Computed values

Calculations on the aqueous reaction HCl + [Si(OH)3(OGa(OH)3)]⁻ → Si(OH)4 + [GaCl(OH)3]⁻ (pure water as a continuum only, non-dissociated solutes at 1 mol/L) with r²SCAN-D4/SMD//B3LYP-D4 (remark: checked against only a few measurements) yield a Δ_rG(25 °C) of -56.6 kJ mol⁻¹.
Calculations on a ferroelectric Pca2_1 Hf0.5Zr0.5O2(001) film sandwiched between Mo(110) electrodes under short-circuit conditions (8 cation planes thick, ordered alloy, bcc Mo strained to fit the film, abrupt single-domain model, polarization counted from cubic fluorite, with 1 O removed for each outermost cation at its top interface, polarized toward the top interface) with TASK on r²SCAN+rVV10 geometries (remark: not checked against measurements) yield a change in electron barrier height at the top interface relative to the stoichiometric interface of -1.19 eV.
With r²SCAN+rVV10, we obtain for Mg-doped Ru(0001) with 0.25 ML Mg substituted in the surface layer (remark: the slab's magnetism may be an artefact; the added element's arrangement is assumed) an electron work function of 4.56 eV.
Calculations on the reaction C4H10O3P* → C4H9* + HO3P* at a full inhibitor layer of butylphosphonic acid (bound by BuPO3H2 → PC4H10O3* + ½ H2; 5.4 per nm²) on clean (111) surface of copper (supercell area of 1.48 nm²) with optB88-vdW//r²SCAN+rVV10 (remark: r2SCAN+rVV10 missed its lab check on layers' densities and losses; a higher saddle may lie on the way; a surface atom is also pulled from its site; other bonds change too) yield a ΔE‡ of 2.66 eV.
Calculations on the reaction H2 → H* + H* (dissociative adsorption) on bare TiN(100) facet (surface supercell of 1.16 nm²) with transition-state theory on rev-vdW-DF2//r²SCAN+rVV10 (remark: r2SCAN+rVV10 missed its lab check on barriers) yield a log10(rate/s⁻¹) per free site from the gas at 1 Torr, 100 °C of -6.9, a log10(rate/s⁻¹) per free site from the gas at 1 Torr, 200 °C of -4.7, a log10(rate/s⁻¹) per free site from the gas at 1 Torr, 300 °C of -3.2 and a log10(rate/s⁻¹) per free site from the gas at 1 Torr, 400 °C of -2.2.
Calculations on the dissociation of adsorbed SiH3SiH into adsorbed SiH3 and SiH on Si-terminated hexagonal MoSi2(10-11) with harmonic transition-state theory on rev-vdW-DF2 (remark: this method missed its lab check on barriers; the surface itself rearranges; an earlier saddle may be higher) yield a log10(k_f/s⁻¹) at 200 °C of 7.3, a log10(k_f/s⁻¹) at 300 °C of 8.4 and a log10(k_f/s⁻¹) at 400 °C of 9.1.
Calculations on hydrogen in an interstitial position (H_i) in hexagonal La2O3 (charge +1, Cs symmetry, local vibrational mode: the 2nd highest of 3, a bend or wag of H across its bond to O) with r2SCAN (remark: the structure may be metastable in r2SCAN) yield a KE(defect H)/KE(mode) of 0.99 and a vibration angle of the defect's H atom with respect to the c-axis of 90 °.
Calculations on *CH3NCH2 → *CH3NCH + *H over W(110) with rev-vdW-DF2 yield a length of the breaking C-H bond in the transition state of 1.63 Å, an imaginary frequency of the transition state (magnitude, rigid slab) of 830 cm^-1, a total net Bader charge of the adsorbed species in the TS geometry of -1.07 e and a change in forward activation energy on including zero-point energy of -0.11 eV.
Calculations on interstitial F in amorphous In-Ga-Zn oxide (In:Ga:Zn = 2:1:1) (at a site where it rests at charge -1 as a fluoride ion, with F bonded to In at 2.14 Å, In at 2.22 Å, Fermi level at the conduction band minimum, against ½F2) with HSE06 (remark: a learned potential made the glass; not checked against measurements; one site in one model) yield a formation energy of the defect in the -1 charge state of -3.23 eV.
With r²SCAN+rVV10, we obtain for a 6-atom Ru cluster on monolayer h-BN (unreacted with the surface) (remark: this method missed its lab check) an energy of the heaped or upright form less the flat-lying form of -3.46 eV.
With RPBE on rescaled r²SCAN geometries, we obtain for one N atom captured by the Ti monovacancy in TiAl in P4/mmm (remark: not checked against measurements; run without spin, though r2SCAN would give the crystal moments; a site further from the vacancy may bind it more) a log10 of the vacancy concentration per host atom required to trap 50% of the N at 100 °C of -1.2, a log10 of the vacancy concentration per host atom required to trap 50% of the N at 400 °C of -1.1 and a log10 of the vacancy concentration per host atom required to trap 50% of the N at 800 °C of -1.1.
Calculations on missing O atom with 2 H atoms added, near the boundary of amorphous Al2O3 on amorphous InGaZn4O7 (in the amorphous Al2O3, 0.2 Å away from interface 1) with r2SCAN (remark: one site in one model; the passivant doesn't stay bonded at the defect; a nearby site is lower; a lower state of another sort isn't counted; its depth differs with its charge; the same calculation in HSE06 missed its lab check) yield a +4/+2 trap level above the valence band edge of amorphous InGaZn4O7 of 0.57 eV.
With scalar-relativistic r²SCAN, we obtain for a neutral O atom interacting with a neutral Ag atom in vacuum (lowest-lying electronic state obtained) an energy of the highest occupied orbital at an internuclear distance of 1.8 Å of -5.73 eV.
Calculations on Heusler ScPd2Sn in Fm-3m (r2SCAN structure) with PBEsol + Boltzmann transport with a constant mean free path (remark: the same calculation in r2SCAN missed its lab check) yield a low-field Hall coefficient R_0 at T = 295 K of 3.92 ×10⁻¹⁰ m³/C.
Calculations on Nb on Hf's site next to a vacancy of O in monoclinic HfO2 in P21/c (on the O site with 4 Hf neighbours at a mean 2.20 Å, net spin 1 μB at charge -2 and 2 μB at charge -3, in a metastable form at charge -3) with HISS (remark: from an extrapolated curve; such values missed their lab check) yield a Franck–Condon relaxation energy in charge state -3 after a vertical transition from charge state -2 of 0.79 eV and a Huang–Rhys factor in charge state -3, starting from the geometry of charge state -2 of 22.
With r2SCAN, we obtain for an isolated [100] wire in vacuum, 0.44 nm in diameter, of NbAs in I41md (3 atoms/cell, cell formula NbAs2) a proportion of bulk bonds up to 3.16 Å long missing from the unrelaxed as-cut structure of 56 % and a ratio of undercoordinated to total atoms N_uc/N_tot for the ideal bulk truncation of 100 %.
Calculations on the threading dislocation of pure edge character (Burgers vector a) in InN in P63mc (Burgers vector 1/3⟨11-20⟩, line along [0001], glide plane (1-100), core structure: 4 ring, dipole array with cores 20 Å apart) with r2SCAN (remark: not checked against measurements; the cell has little or no gap, so it may not be converged) yield a d_min(In-N) at the core of 2.11 Å and a largest In–N bond distance in the core region of 2.51 Å.
With transition-state theory on r²SCAN+rVV10, we obtain for bis(cyclopentadienyl)dihydridomolybdenum adsorbed on bare C54 TiSi2(001) surface (cell footprint 1.57 nm², gas pressure set to 10 Pa) (remark: not checked against measurements; the adsorbed molecule has a nearly broken bond; the slab has a lower form) a log10 of the equilibrium site occupancy (fraction of sites) by the intact molecule at 250 °C, neglecting reactions of 0.0.
Calculations on the reaction In(CH3)3(g) → In(CH3)2* + CH3* (dissociative adsorption; In(CH3)2 goes to the N atom and CH3 to the Ga atom) at two bonded surface atoms (bare Ga and bare N) on clean GaN (11-20) (surface supercell of 1.14 nm²) with r²SCAN+rVV10 yield a Bader net atomic charge on the reacting N atom, transition state of -1.64 e, a Bader net atomic charge on the reacting Ga atom, transition state of 1.61 e, a Bader net atomic charge on the reacting In atom, transition state of 1.36 e and a Bader net atomic charge on the reacting C atom, transition state of -0.47 e.
Calculations on the gas-phase dissociation Si(SiMe3)F3⁺ → Si(SiMe3)F2⁺ + F with ωB97M-V//ωB97X-D3(BJ) (remark: not checked against measurements) yield a reaction energy for dissociation at 0 K of 3.97 eV.
With r2SCAN, we obtain for V3Ga2N in P4132 (remark: a lower, magnetic state may exist) an a of 6.557 Å. Experimentally, V3Ga2N (P4132) has a = 6.62 Å (cubic).
Calculations on the reactant complex of the gas-phase reaction Hf(CH3O)(MeCp)2(CH3) + cyclo[OSiH2OSiH2] → Hf(OSiH2OSiH2OCH3)(MeCp)2(CH3) (singlet; second reactant: a molecular model of a siloxane ring of two Si; surface modeled: silica) with ωB97M-V//ωB97X-D3(BJ) (remark: not checked against measurements) yield a relative enthalpy at 298 K (vs. separated reactants) of -36.5 kJ mol⁻¹.
With RPBE on r²SCAN+rVV10 geometries, we obtain for Pd on free-standing pristine graphene under +2% biaxial strain (tensile) (remark: the same calculation in r2SCAN+rVV10 missed its lab check) a depth of the deepest binding site below the free-atom energy (positive if bound) of 0.76 eV and a transition-state energy relative to the isolated atom, for passage through the sheet of 9.38 eV.
Calculations on t-phase ZrO2 (space group P42/nmc) with 3.12 cation% Ca and 6.25 cation% Ta (σ = 0, single SQS configuration, Zr29Ta2CaO64) with r²SCAN+rVV10 yield a crystal volume per cation-sublattice site of 33.59 Å^3.
Calculations on intergranular diffusion of S along the Σ9 (221)[1-10] symmetric tilt boundary in fcc Ag with RPBE (remark: the same calculation in r2SCAN missed its lab check; may depend on the cell's width) yield an activation energy in the easiest direction minus the bulk value of -0.50 eV and a ΔQ + E_seg for the direction of lowest activation energy, with ΔQ = Q_gb − Q_bulk of -0.85 eV.
With LAK on r²SCAN geometries, we obtain for an O atom (bonded to 3 In and 1 Zn at 2.01 to 2.27 Å) in amorphous In-Zn oxide (In:Zn = 1:1) (defect-free, quenched sample 1) (remark: such values missed their lab check; a learned potential made the glass) a ¹⁷O quadrupole coupling constant (C_Q) of 0.96 MHz.
With r²SCAN+rVV10, we obtain for a 4-atom Ir cluster on bare IrO2(110) (unreacted with the surface) (remark: this method missed its lab check; may include a change of the surface itself; the thin slab distorts) an energy of the heaped or upright form less the flat-lying form of 0.79 eV.
With r2SCAN, we obtain for an O atom (neighbours Zn at 1.93 Å (which has 4 O), Zn at 1.96 Å (4 O), In at 2.05 Å (6 O); 2.9 Å from the defect) at interstitial H (charge -1; as H on metal; nearest metals In at 1.8 Å, Ga at 2.7 Å, In at 2.9 Å, Ga at 3.3 Å and Ga at 3.7 Å) in a-In–Ga–Zn–O with cation ratio In:Ga:Zn = 2:2:1 (remark: such values missed their lab check; a learned potential made the glass; usually not the lowest form at this charge; includes a lasting rearrangement of the glass) a ¹⁷O quadrupole coupling constant (C_Q) of 4.50 MHz and an EFG tensor asymmetry of 0.43.
Calculations on gaseous HfCl(OMe)2⁺ (singlet, cation of: chlorodimethoxohafnium) with ωB97X-D3(BJ) yield a net Hirshfeld charge on the Hf atom of 1.20 e, a net Hirshfeld charge on the Cl atom of -0.11 e and a Hirshfeld q(OMe) per ligand of -0.04 e.
With ωB97M-V//ωB97X-D3(BJ), we obtain for the gas-phase dissociation AsH3⁺ → AsH2⁺ + H (remark: not checked against measurements) a reaction energy for dissociation at 0 K of 2.69 eV.
With CCSD(T)//ωB97X-D3(BJ), we obtain for the dissociation of MnO2Cl into MnO2 and Cl in the gas phase (remark: not checked against measurements; some of this molecule's thresholds have a large triples correction; a ground state's spin is unsure; spin-contaminated) a dissociation energy at 0 K of 3.43 eV.
Calculations on the gas-phase reaction Ir(Me-amd)(CO)2 → Ir(Me-amd)(CO) + CO (Me-amd: N,N'-dimethylacetamidinate) with ωB97M-V//PBE0-D3(BJ) (remark: not checked against measurements) yield a ΔH_rxn at 298 K of 263.0 kJ mol⁻¹.